{"compound": "orthorhombic Zn4CdSe3Te2(010)", "space_group": "Imm2", "system": "d_slab = 8.4 Å", "method": "N12-SX", "VBM depth below vacuum [eV]": 5.40}
{"compound": "monoclinic Sb2OSSe", "space_group": "C2/m", "system": "atomically thin sheet, 2-layer slab", "method": "HSE06+D3", "VBM depth below vacuum [eV]": 5.57}
{"compound": "orthorhombic BaAsF(001)", "space_group": "Cmcm", "system": "d_slab = 6.5 Å", "method": "DFT-r2SCAN", "VBM depth below vacuum [eV]": 3.28}
{"compound": "rhombohedral Cd3Mg2S4Te(11-20)", "space_group": "R3m", "system": "d_slab = 8.3 Å", "method": "mBEEF", "VBM depth below vacuum [eV]": 6.17}
{"compound": "monoclinic Ga6P2As3Sb(010)", "space_group": "Cm", "system": "d_slab = 6.0 Å", "method": "DFT (LDA)", "VBM depth below vacuum [eV]": 5.34}
{"compound": "orthorhombic LiKO(001)", "space_group": "Cmce", "system": "d_slab = 12.8 Å", "method": "HSEsol", "VBM depth below vacuum [eV]": 4.99}
{"compound": "orthorhombic thallium(I) fluoride(010)", "space_group": "Pmmn", "system": "d_slab = 8.9 Å", "method": "DFT-PBEsol", "VBM depth below vacuum [eV]": 5.55}
{"compound": "monoclinic ordered W0.6Mo0.4S2", "space_group": "Cm", "system": "atomically thin sheet, layer count 1", "method": "DFT (LDA)", "VBM depth below vacuum [eV]": 5.94}
{"compound": "trigonal ThLi2Br6", "space_group": "P-31m", "system": "atomically thin sheet, layer count 1", "method": "rVV10", "VBM depth below vacuum [eV]": 7.54}
{"compound": "orthorhombic TiGeTe4", "space_group": "Cmc2_1", "system": "atomically thin sheet, 2-layer slab", "method": "r2SCAN+D3(BJ)", "VBM depth below vacuum [eV]": 4.73}
{"compound": "trigonal ZnCd5Se6(10-10)", "space_group": "P31m", "system": "d_slab = 12.8 Å", "method": "DFT (LDA)", "VBM depth below vacuum [eV]": 5.93}
{"compound": "HfSTe", "space_group": "P3m1", "system": "sheet, 2 layers", "method": "r2SCAN+D3(BJ)", "VBM depth below vacuum [eV]": 4.80}
{"compound": "monoclinic Cd3S2Se(010)", "space_group": "Cc", "system": "d_slab = 10.9 Å", "method": "TM", "VBM depth below vacuum [eV]": 5.85}
{"compound": "trigonal PbGaIO6(11-20)", "space_group": "P312", "system": "d_slab = 7.8 Å", "method": "DFT-PBEsol", "VBM depth below vacuum [eV]": 7.08}
{"compound": "tetragonal Na3BrI2(110)", "space_group": "I4/mmm", "system": "d_slab = 9.4 Å", "method": "DFT-r2SCAN", "VBM depth below vacuum [eV]": 6.35}
{"compound": "cubic Na2KP(110)", "space_group": "Fm-3m", "system": "d_slab = 7.6 Å", "method": "DFT-HSE06", "VBM depth below vacuum [eV]": 3.30}